Simulation summary

We ran r2SCAN on a Ta substitutional on Hf (Ta_Hf) in HfN4Zr4 in I4/m (1 out of 4) and found that its length of lattice vector a is 7.148 Å, its unit-cell edge length c is 4.662 Å, its average of the 4 shortest interatomic distances from the doping site is 2.226 Å and its volume change per atom is -0.757 %.